Simulation summary

baddeleyite-type HfO2, Rh_Hf defect by r2SCAN with HSE06 band edges (remark: less sure for a partly filled d or f shell; an unsure finite-size correction; the host's gap may be too narrow) → ε(3-/5-) − Ev 5.33 eV, Ec − ε(3-/5-) 0.35 eV
cubic diamond (C), (B_C + V_C) complex, spin magnetic moments of 0 and 1 μB in charge states +1 and 0, respectively by HSE06 hybrid DFT → ε(+/0) − Ev 0.86 eV, Ec − ε(+/0) 4.43 eV
single Rh interstitial in amorphous SiO2 containing one OH group for every six Si atoms, averaged over the lowest-energy site in each cell by r2SCAN meta-GGA (remark: not checked against measurements; the glass is a bond-switching model; inside a band) → ε(3+/2+) − Ev -1.14 eV
c-BN, (Be_B + Mg_B) complex, minimum-energy configuration at every charge state by HSE06 hybrid DFT (remark: not checked against measurements) → ε(0/-) − Ev 0.53 eV, d(ET − EV)/dp, 0/-1 level 1 meV/GPa, ∂(E_CBM − ε(0/-1))/∂P 2 meV/GPa
Bi3SbTe6 (R-3m), C_i defect, ordered phase of the alloy by G0W0 from r2SCAN + r2SCAN+rVV10 relaxation energies (remark: a lower state may be missing; spin-orbit coupling matters here, and is left out; a charge may not be stable; not converged with the cell's size; not checked against measurements) → ε(4+/+) − Ev 0.16 eV
alpha-As2Te3, C_i defect by DD-RSH-CAM (remark: a lower state may be missing; spin-orbit coupling matters here, and is left out; a charge may not be stable; this method missed its lab check) → ε(2+/+) − Ev 0.25 eV, Ec − ε(2+/+) 0.36 eV
Zn3MgSe4 (P-43m), H_i defect, ordered phase of the alloy by DD-RSH-CAM (remark: a lower state may be missing; this method missed its lab check) → ε(+/-) − Ev 2.16 eV, Ec − ε(+/-) 1.21 eV
Si2N2O (Cmc21), N on O's site next to N on O's site, in its lowest form at each charge by r2SCAN meta-GGA (remark: not checked against measurements) → ε(+/0) − Ev 1.14 eV, d(ET − EV)/dp, +1/0 level 11 meV/GPa, ∂(E_CBM − ε(+1/0))/∂P 55 meV/GPa